DFT results

When Ta₃Mn (space group P4/mmm) is calculated with r²SCAN (remark: metallic, and in good metals electrons carry most of the heat), the B/G ratio is 2.63, the longitudinal elastic wave velocity (vl) is 4.66 km/s, the shear-wave speed cs is 2.34 km/s, the mean acoustic wave velocity is 2.62 km/s, the Debye temp. is 309 K and the minimum phonon thermal conductivity is 0.81 W/m·K.
We ran r²SCAN on Nb₂Pd₉Cu (space group P4/mmm) (remark: metallic, and in good metals electrons carry most of the heat) and found that its B/G ratio is 2.35, its longitudinal elastic wave velocity (vl) is 5.25 km/s, its shear-wave speed cs is 2.73 km/s, its mean acoustic wave velocity is 3.06 km/s, its Debye temp. is 370 K and its minimum phonon thermal conductivity is 0.98 W/m·K.
We ran r²SCAN on ScPt₂Sn (space group Cmcm) (remark: metallic, and in good metals electrons carry most of the heat) and found that its B/G ratio is 2.98, its longitudinal elastic wave velocity (vl) is 4.07 km/s, its shear-wave speed cs is 1.96 km/s, its mean acoustic wave velocity is 2.20 km/s, its Debye temp. is 247 K and its minimum phonon thermal conductivity is 0.63 W/m·K.
We ran r²SCAN on Pd6GaTe (space group P4/mmm) (remark: metallic, and in good metals electrons carry most of the heat) and found that its B/G ratio is 3.68, its longitudinal elastic wave velocity (vl) is 4.42 km/s, its shear-wave speed cs is 1.97 km/s, its mean acoustic wave velocity is 2.23 km/s, its Debye temp. is 265 K and its minimum phonon thermal conductivity is 0.74 W/m·K.